Calculated properties

An O atom (neighbours Zn at 2.00 Å (which has 3 O), Zn at 2.10 Å (4 O), In at 2.10 Å (4 O), In at 2.35 Å (5 O); 2.47 Å from the defect) at an O vacancy holding two H (charge 0; as two H on metals; the missing O was bonded to 1 In, 1 Ga and 1 Zn; nearest metals Ga at 1.8 Å, Zn at 1.9 Å, In at 2.2 Å, Ga at 3.2 Å and Ga at 3.5 Å) in a-InGaZnO (In:Ga:Zn = 3:2:1) was studied in HSE06 ΔSCF on r2SCAN geometries (remark: not checked against measurements; a learned potential made the glass), where its EB(O 1s) − ⟨EB(O 1s, defect-free film)⟩ equals 0.11 eV.
An O atom (neighbours Ga at 1.83 Å (which has 4 O), Ga at 1.93 Å (4 O), Ga at 2.11 Å (5 O); 1.51 Å from the defect) at an O vacancy (charge +2; the missing O was bonded to 3 Ga; nearest metals Ga at 1.9 Å, Ga at 1.9 Å, Ga at 2.1 Å, Ga at 3.2 Å and Zn at 3.5 Å) in amorphous gallium-zinc oxide (2:1 Ga:Zn) was studied in r2SCAN ΔSCF (remark: not checked against measurements; a learned potential made the glass; includes a lasting rearrangement of the glass; without the cell's charged background, about 0.2 eV higher per unit of positive charge), where its EB(O 1s) − ⟨EB(O 1s, defect-free film)⟩ equals 0.42 eV.